Simulation summary

formula; case; method; remark; result
H2S adsorbed on bare monoclinic WO3(001); coverage 0.92 per nm², intact; r2SCAN+rVV10; -; "length of the shortest adsorbate-to-surface S-W bond 2.82 Å; minimum H-bond length, adsorbate S-H···O (H···acceptor distance) 2.06 Å; largest S-H bond length change, adsorbed minus free molecule 0.011 Å"
an O vacancy in amorphous In-Ga oxide (In:Ga = 1:5); mean over sites, Fermi level at the conduction band minimum, against ½O2; HSE06 (relaxed in HSE06); "a learned potential made the glass; not checked against measurements"; "formation energy in charge state +2 4.31 eV; formation energy in charge state 0 3.85 eV"
outward diffusion of H at the Ni/Si-terminated NiSi(111) surface; axes b < a < c, 1.3 H atoms/nm², from its most stable site up to 2.15 Å deep to that on the surface; RPBE on rescaled rev-vdW-DF2 geometries; "not checked against measurements; a lower route may have been missed"; overall activation energy (no ZPE) 0.00 eV
N2H4* → NH2NH* + H* on Ir(111); -; optB88-vdW//rev-vdW-DF2; the same calculation in rev-vdW-DF2 missed its lab check; "intrinsic activation energy of the surface step, from the adsorbed reactant 0.71 eV; ETS relative to the gas-phase reactant -0.93 eV"
reaction MoCp(CO)* → Mo(CO)* + (Cp)* on Mo(321); -; harmonic transition-state theory on r2SCAN+rVV10//rev-vdW-DF2; "the same calculation in rev-vdW-DF2 missed its lab check on barriers; the barrier may be far too high, as the path may not begin at the reactant's lowest pose; DFT didn't follow the whole path"; "log10 of the forward rate constant in s⁻¹ at 200 °C 5.3; log10 of the forward rate constant in s⁻¹ at 300 °C 6.6; log10 of the forward rate constant in s⁻¹ at 400 °C 7.6; 300 °C reverse rate constant per site at unit coverages, log10(k/s⁻¹) 6.6"
O vacancy near the amorphous Al2O3/amorphous InGaZn4O7 interface; 6.4 Å into the amorphous InGaZn4O7 from interface 1, at a site bonded to 1 Ga + 1 In + 2 Zn; TASK; "one site in one model; not converged with the cell's size; a lower structure may be missing; the same calculation in HSE06 missed its lab check"; effective correlation energy U (negative for negative-U behavior), charge state +1 -0.35 eV
gaseous BiMe2(iPr); -; PBE0-D3(BJ); -; "permanent electric dipole moment 0.22 D; highest occupied molecular orbital (HOMO) energy -6.33 eV; calculated frontier orbital energy gap 6.14 eV; zero-point vibrational energy (ZPVE) 431.6 kJ mol⁻¹; standard molar entropy at 298 K 431 J/(mol K); harmonic IR peak position of the most intense band 3015 cm^-1"
Cu(111) (clean surface); "reaction C6H9* + H2O → hexyne + OH* at a full inhibitor layer of 3-hexyne (bound by hexyne → C6H9* + ½ H2; 2.7 per nm²), 1.48 nm² cell"; rev-vdW-DF2//r2SCAN+rVV10; r2SCAN+rVV10 missed its lab check on layers' densities and losses; "reaction energy to the adsorbed products, relative to the separated reactants -0.77 eV; reaction energy from the separated reactants to the separated products 0.56 eV; ΔE_des (gaseous product) 1.33 eV"
an isolated pair of neutral Br and Ba atoms; lowest electronic state found, relative to the separate atoms; scalar-relativistic CCSD(T); "not checked against measurements; less sure, as one determinant describes the pair poorly"; "pair potential V(r) at r = 0.7 Å 962.8 eV; pair potential V(r) at r = 1.4 Å 58.87 eV"
a-InGaO (In:Ga = 1:1); "O atom (of a hydroxyl; neighbours In at 2.18 Å (which has 6 O), In at 2.19 Å (6 O); H at 0.981 Å; 0.98 Å from the defect) at interstitial H (charge +1; as a hydroxyl; nearest metals In at 2.7 Å, In at 2.7 Å, In at 2.7 Å, Ga at 3.0 Å and In at 3.3 Å)"; HSE06 ΔSCF on r2SCAN geometries; "a learned potential made the glass; without the cell's charged background, about 0.2 eV higher per unit of positive charge"; XPS chemical shift ΔEb of the O 1s level relative to its mean in the defect-free film 0.78 eV
the reaction Ta(CH3)3Cl2* + SiH3* → Ta(CH3)3Cl* + SiH3Cl* on Si-terminated TaSi2(10-12); -; optB88-vdW//rev-vdW-DF2; this method puts whole depositions too far uphill; reaction energy with each species adsorbed separately 0.49 eV
H2S on clean Si(100)-p(2×2) with buckled dimers; coverage 0.85 per nm², reacted: split into SH (on Si) and H (on Si), 1 S-H bond opened; ωB97M-V//r2SCAN+rVV10; "the same calculation in r2SCAN+rVV10 missed its lab check; other products may be lower"; ΔE_ads, reactive, from the gas phase (exothermic < 0) -2.27 eV